Calculations on interfacial Zn in the Mo(110)/SiO$_2$(0001) coincidence interface (crystalline SiO$_2$, α-quartz structure, O-terminated) (preferred site, area per solute 1.19 nm², surface cell ratio 17:6, relative rotation 4.7°, residual SiO$_2$ strain -0.9% / -4.3%) with r2SCAN (remark: an idealized interface, with no sites tried inside the SiO2; the partner has distorted) yield a shortest Zn-Mo distance from the solute of 2.57 Å, a shortest Zn-O distance from the solute of 3.25 Å, a net atomic charge of the Zn solute (Bader) of -0.10 e and a Voronoi atomic volume of segregated Zn of 16.8 Å3.